Crystal & System & Functional & Remark & Result \\
\hline
α-quartz SiO2(0001) with 9.7 geminal silanols per nm² & reaction O-H* + AlMe3 → O-AlMe2* + CH4 (first ligand exchange), 1.44 nm² cell & r2SCAN+rVV10 & this method missed its lab check on barriers & activation barrier (from the adsorbed state) 0.60 eV; transition-state energy (relative to the separated reactants) -0.45 eV; reverse barrier (from the adsorbed products) 1.77 eV; overall barrier (largest rise from any state to a later one, desorption included) 0.60 eV \\
β-Si3N4(0001) with NH2 at 6.0 × 10¹⁴ cm⁻² and NH at 6.0 × 10¹⁴ cm⁻² & reaction N-H* + Pt(MeCp)Me3 → N-Pt(MeCp)Me2* + CH4 (first ligand exchange), 1.50 nm² supercell & HSE06-D3(BJ)//r2SCAN+rVV10 with a ωB97M-V cluster correction & r2SCAN+rVV10 missed its lab check on barriers & activation barrier (from the adsorbed state) 2.42 eV; transition-state energy (relative to the separated reactants) 1.73 eV; reverse barrier (from the adsorbed products) 1.32 eV; overall barrier (largest rise from any state to a later one, desorption included) 2.42 eV \\
hydroxylated monoclinic HfO2(-111), with 2.3 terminal OH and 2.3 bridging OH per nm² & reaction O-Si(OEt)3* + H2O → O-Si(OH)(OEt)2* + EtOH (co-reactant's ligand exchange; following O-H* + Si(OEt)4 → O-Si(OEt)3* + EtOH; the grafted Si is bonded to two O of the surface), 1.31 nm² cell & RPBE//r2SCAN+rVV10 & r2SCAN+rVV10 missed its lab check on barriers; a higher saddle may lie on the way; the barrier may be largely the molecule's release from another site & activation barrier (from the adsorbed state) 1.51 eV; transition-state energy (relative to the separated reactants) 0.89 eV \\
Si0.5Ge0.5(100)-(2×1):H surface (one H per dimer atom) & reaction Si-H* + SiCl4 → Si-SiCl3* + HCl (ligand exchange on a hydrogen-ended surface), 1.22 nm² surface cell & ωB97M-V//r2SCAN+rVV10 & not checked against measurements; one random arrangement of the alloy & activation barrier (from the adsorbed state) 2.14 eV; transition-state energy (relative to the separated reactants) 1.75 eV; reverse barrier (from the adsorbed products) 1.52 eV; overall barrier (largest rise from any state to a later one, desorption included) 2.14 eV \\
unpassivated, adsorbate-free Ge(001) surface, 2×1 & reaction GeH3SiH3(g) → GeH2SiH3* + H* (dissociative adsorption) at neighbouring atoms of two dimers in one row (bare Ge and bare Ge), 2.56 nm² surface cell & rev-vdW-DF2//r2SCAN+rVV10 & r2SCAN+rVV10 missed its lab check on barriers & activation barrier (from the adsorbed state) 0.57 eV; transition-state energy (relative to the separated reactants) 0.05 eV; reverse barrier 1.32 eV; overall barrier (largest rise from any state to a later one) 0.57 eV \\
otherwise H-covered Ge(001) with a (2×1) reconstruction & reaction B2H6(g) → BH3* + BH3(g) (dissociative adsorption; one BH3 stays on the Ga atom) at the two atoms of one dimer (bare Ge and bare Ga), 2.56 nm² surface cell & HSE06-D3(BJ)//r2SCAN+rVV10 with a ωB97M-V cluster correction & r2SCAN+rVV10 missed its lab check on barriers; the products lie above the transition state; the saddle covers only part of the step & activation barrier (from the adsorbed state) 0.65 eV; transition-state energy (relative to the separated reactants) 0.26 eV; overall barrier (largest rise from any state to a later one, desorption included) 0.98 eV \\
fivefold site of ScF3(100) & ligand transfer F* + SOCl2 → Cl* + SOFCl, which hands Cl to a top Sc atom (originally bonded to 5 F), 1.62 nm² surface cell & rev-vdW-DF2//r2SCAN+rVV10 & r2SCAN+rVV10 missed its lab check on barriers; a lower path may exist & activation barrier (from the adsorbed state) 0.80 eV; transition-state energy (relative to the separated reactants) -0.17 eV; reverse barrier (from the adsorbed products) 0.29 eV; overall barrier (largest rise from any state to a later one, desorption included) 1.12 eV \\
LaF3(0001) & ligand transfer F* + GeCl4 → Cl* + GeFCl3, which hands Cl to a top La atom (originally bonded to 9 F), 1.33 nm² surface cell & rev-vdW-DF2//r2SCAN+rVV10 & r2SCAN+rVV10 missed its lab check on barriers; other bonds change too; the saddle may be that of another motion & activation barrier (from the start of the path) 0.63 eV; transition-state energy (relative to the separated reactants) 0.12 eV; reverse barrier (from an intermediate) 0.79 eV; overall barrier (largest rise from any state to a later one, desorption included) 0.69 eV \\
otherwise H-terminated 4H-SiC(0001) with bilayer steps & reaction GeH4(g) → GeH3* + H* (dissociative adsorption) at two neighbouring atoms of a step's edge (bare C and bare C), 2.62 nm² surface cell & HSE06-D3(BJ)//r2SCAN+rVV10 & r2SCAN+rVV10 missed its lab check on barriers; a spin crossing wasn't calculated; its electronic state is in doubt; the saddle covers only part of the step & activation barrier (from the adsorbed state) 0.08 eV; transition-state energy (relative to the separated reactants) -0.25 eV; reverse barrier 3.77 eV; overall barrier (largest rise from any state to a later one) 0.08 eV \\
hydroxylated ZnO(10-10) (wurtzite) with 3.0 terminal OH, 3.0 bridging OH and 3.0 H2O per square nanometre & reaction O-H* + Si2Cl6 → O-Si(SiCl3)Cl2* + HCl (first ligand exchange; SiCl3 = trichlorosilyl), 1.34 nm² surface cell & ωB97M-V//r2SCAN+rVV10 & r2SCAN+rVV10 missed its lab check on barriers; a barrierless path may exist; a lower path may exist; a more strongly bound state lies off this path & activation barrier (from the adsorbed state) 0.35 eV \\
otherwise clean InP(110) & reaction Cl* + H* → HCl(g) (recombinative desorption) at two bonded surface atoms (In-Cl and P-H), 1.47 nm² cell & rev-vdW-DF2//r2SCAN+rVV10 & r2SCAN+rVV10 missed its lab check on barriers & activation barrier 1.28 eV; reverse barrier (from the adsorbed products) 0.20 eV; overall barrier (largest rise from any state to a later one, desorption included) 1.36 eV \\
clean InN (10-10) & reaction Ga(C2H5)3(g) → Ga(C2H5)2* + C2H5* (dissociative adsorption; Ga(C2H5)2 goes to the N atom and C2H5 to the In atom) at two bonded surface atoms (bare In and bare N), 1.61 nm² surface cell & r2SCAN+rVV10 & this method missed its lab check on barriers & activation barrier (from the adsorbed state) 0.12 eV; transition-state energy (relative to the separated reactants) -2.13 eV; reverse barrier 0.76 eV \\
amorphous Si2N2O & reaction Si-O + H2S → Si-SH + H-O of one molecule with one Si-O bond, at the bond with the lowest transition state found & rev-vdW-DF2 on r2SCAN+rVV10 geometries & barely checked against measurements; a learned potential made the glass; probably about 0.2 eV too low, to judge by coupled cluster on molecules; the attacked bond doesn't fully break & activation barrier (from the molecule's lowest state beside the bond) 0.56 eV \\
Si(110), with one H on each top Si atom & etch step (*Si)(*SiH)2SiI + HI(g) → (*Si)(*SiH)SiI2 + *SiH2 (HI breaking the Si-Si chain bond), 1.25 nm² cell & HSE06-D3(BJ)//r2SCAN+rVV10 with a ωB97M-V cluster correction & r2SCAN+rVV10 missed its lab check on barriers; no saddle was found & activation barrier (from the adsorbed state) 1.96 eV \\
Y2Si2O7 (amorphous) & reaction Si-O + NH3 → Si-NH2 + H-O of one molecule with one Si-O bond, one bond chosen as representative, 1.67 Å long, coordination 4 O at the attacked Si and 2 Si at the leaving O, angle at that O 123° & rev-vdW-DF2 on r2SCAN+rVV10 geometries & barely checked against measurements; a learned potential made the glass; other bonds change too; probably about 0.2 eV too low, to judge by coupled cluster on molecules; the search is unsure in glasses with a metal; includes the molecule's move from another atom, where it may react more easily & activation barrier (from the molecule's lowest state beside the bond) 0.42 eV \\
hydrogenated amorphous silicon, with 10% H (modelled as H12Si108) & reaction Si-H + H2S → Si-SH + H2 of one molecule with one Si-H bond, at one 1.49 Å bond picked as typical, with the attacked Si bonded to 2 H and 2 Si, and the leaving H to 1 Si & rev-vdW-DF2 on r2SCAN+rVV10 geometries & barely checked against measurements; a learned potential made the glass; probably about 0.2 eV too low, to judge by coupled cluster on molecules & activation barrier (from the molecule's lowest state beside the bond) 1.38 eV \\
AlN(10-10) passivated with OH on Al and H on N, one on each top-layer atom & reaction O-H* + InMe3 → O-InMe2* + CH4 (first ligand exchange), 0.93 nm² surface cell & HSE06-D3(BJ)//r2SCAN+rVV10 & r2SCAN+rVV10 missed its lab check on barriers & activation barrier (from the adsorbed state) 0.67 eV; transition-state energy (relative to the separated reactants) -0.37 eV; reverse barrier (from the adsorbed products) 1.61 eV; overall barrier (largest rise from any state to a later one, desorption included) 0.67 eV \\
a-AlF3 & ligand transfer F* + B(CH3)3 → CH3* + BF(CH3)2, which hands CH3 to a top Al atom (originally bonded to 5 F), 1.39 nm² surface cell & HSE06-D3(BJ)//r2SCAN+rVV10 & r2SCAN+rVV10 missed its lab check on barriers; a higher saddle may lie on the way; one site of one small amorphous model & activation barrier (from the adsorbed state) 1.05 eV; transition-state energy (relative to the separated reactants) 0.47 eV; reverse barrier (from the adsorbed products) 0.60 eV; overall barrier (largest rise from any state to a later one, desorption included) 1.05 eV \\
Zr2Al2O7 (amorphous) & reaction Zr-O + NH3 → Zr-NH2 + H-O of one molecule with one Zr-O bond, bond with min. ETS among those tested & r2SCAN on r2SCAN+rVV10 geometries & barely checked against measurements; a learned potential made the glass; probably about 0.2 eV too low, to judge by coupled cluster on molecules; the search is unsure in glasses with a metal; the attacked bond doesn't fully break & activation barrier (from the molecule's lowest state beside the bond) 1.27 eV \\
hydroxylated α-Al2O3 (0001) with a bridging OH density of 15.3 nm⁻² & reaction O-H* + (O)2InMe* → (O)3In* + CH4 (later ligand exchange; following O-H* + InMe3 → O-InMe2* + CH4 and then O-H* + O-InMe2* → (O)2InMe* + CH4; the grafted In is bonded to two O and one OH of the surface), 1.37 nm² supercell & HSE06-D3(BJ)//r2SCAN+rVV10 & r2SCAN+rVV10 missed its lab check on barriers & activation barrier (from the start of the path) 2.15 eV; reverse barrier (from the adsorbed products) 0.90 eV \\
fluorinated β-Ga2O3(010), with 11.6 F per nm² & ligand transfer F* + SiBr(CH3)3 → Br* + SiF(CH3)3, which hands Br to a top Ga atom (originally bonded to 3 F and 2 O), 1.37 nm² cell & rev-vdW-DF2//r2SCAN+rVV10 & r2SCAN+rVV10 missed its lab check on barriers; the surface is metastable, as it has a lower form & activation barrier (from the adsorbed state) 0.47 eV; transition-state energy (relative to the separated reactants) -0.40 eV; reverse barrier (from the adsorbed products) 0.82 eV \\
GeO2 (amorphous) & reaction Ge-O + NH3 → Ge-NH2 + H-O of one molecule with one Ge-O bond, bond with min. ETS among those tested & r2SCAN on r2SCAN+rVV10 geometries & barely checked against measurements; a learned potential made the glass; probably about 0.2 eV too low, to judge by coupled cluster on molecules; not counting bonds whose product is barely a minimum & activation barrier (from the molecule's lowest state beside the bond) 0.62 eV \\
amorphous SiOₓ with x = 1.5 (modelled as Si44O66) & reaction Si-O + HCl → Si-Cl + H-O of one molecule with one Si-O bond, at the bond with the lowest transition state found & PBE0-D3(BJ) on r2SCAN+rVV10 geometries & barely checked against measurements; the glass is a bond-switching model; probably about 0.2 eV too low, to judge by coupled cluster on molecules & activation barrier (from the molecule's lowest state beside the bond) 0.62 eV \\
Cl-covered Ru(10-10) (1.1 Cl atoms per nm² on the terrace) & etch step *RuO2 + *Cl → RuO2Cl(g) (the Ru is an adatom, and takes Cl from the terrace), 0.92 nm² surface cell & r2SCAN+rVV10 & not checked against measurements; its electronic state is in doubt; r2SCAN+rVV10's magnetism here may be an artefact & activation barrier 0.53 eV; reverse barrier (from the adsorbed products) 0.07 eV \\
RuAl(110) bearing 9.0 F per nm² on the terrace & etch step *RuF3 + *F → RuF4(g) (the Ru is an adatom, and takes F from the terrace), 1.00 nm² surface cell & r2SCAN+rVV10 & not checked against measurements; a structure isn't fully relaxed; includes a rearrangement of the surface; its electronic state is in doubt; other bonds change too; r2SCAN+rVV10's magnetism here may be an artefact; the saddle may be that of another motion & activation barrier (from the start of the path) 1.66 eV \\
hydroxylated rutile SnO2(110) with 4.7 on-top OH and 4.7 bridging OH per square nanometre & reaction O-H* + In(acac)3 → O-In(acac)2* + Hacac (first ligand exchange), 1.29 nm² surface cell & HSE06-D3(BJ)//r2SCAN+rVV10 & r2SCAN+rVV10 missed its lab check on barriers; crowded by its periodic images; sensitive to the slab's thickness; the saddle may be that of another motion & activation barrier (from the adsorbed state) 0.21 eV; transition-state energy (relative to the separated reactants) -1.37 eV; reverse barrier (from an intermediate) 0.20 eV \\
InF3(01-12) & ligand transfer F* + AlCl(CH3)2 → Cl* + AlF(CH3)2, which hands Cl to a top In atom (originally bonded to 6 F; already with 1 Cl in place of as many F), 1.17 nm² surface cell & rev-vdW-DF2//r2SCAN+rVV10 & r2SCAN+rVV10 missed its lab check on barriers; a barrierless path may exist; a higher saddle may lie on the way; a lower path may exist; other bonds change too; the barrier may be largely the molecule's release from another site & activation barrier (from the adsorbed state) 1.21 eV; transition-state energy (relative to the separated reactants) -0.73 eV; reverse barrier (from the adsorbed products) 1.54 eV \\
otherwise clean InSb(110) & reaction C2H5* + H* → C2H6(g) (recombinative desorption) at two top atoms that face each other across a trough (In-C2H5 and Sb-H), 1.80 nm² cell & ωB97M-V//r2SCAN+rVV10 & r2SCAN+rVV10 missed its lab check on barriers & activation barrier 1.17 eV; reverse barrier (from the adsorbed products) 2.49 eV \\
otherwise bare GaSb(110) & reaction AsH2* + H* → AsH* + H2(g) (elimination from an adsorbed fragment; the group's H leaves with the other site's H) at two bonded surface atoms (Ga-AsH2 and Sb-H), 1.58 nm² surface cell & RPBE//r2SCAN+rVV10 & not checked against measurements & activation barrier 1.24 eV \\
adsorbate-free Al(111) & reaction GaMe3 → GaMe2* + Me* (dissociative adsorption), 1.10 nm² surface cell & rev-vdW-DF2//r2SCAN+rVV10 & r2SCAN+rVV10 missed its lab check on barriers & activation barrier (from the adsorbed state) 0.05 eV; transition-state energy (relative to the separated reactants) -0.51 eV; reverse barrier 0.18 eV; overall barrier (largest rise from any state to a later one) 0.05 eV \\
GaN(0001)-(2×2)-Ga_ad, clean surface & reaction SiH2Cl2(g) → SiH2Cl* + Cl* (dissociative adsorption; SiH2Cl goes to the Ga adatom and Cl to the Ga rest atom) at an adatom and the nearest rest atom (bare Ga and bare Ga), 1.05 nm² surface cell & rev-vdW-DF2//r2SCAN+rVV10 & r2SCAN+rVV10 missed its lab check on barriers & activation barrier (from the adsorbed state) 0.09 eV; transition-state energy (relative to the separated reactants) -0.43 eV; overall barrier (largest rise from any state to a later one) 0.09 eV \\
adsorbate-free Ta(110) & reaction Br* + H* → HBr (ligand's removal by adsorbed hydrogen; following HBr → Br* + H*), 1.23 nm² surface cell & r2SCAN+rVV10 & not checked against measurements; no saddle was found & activation barrier 4.16 eV \\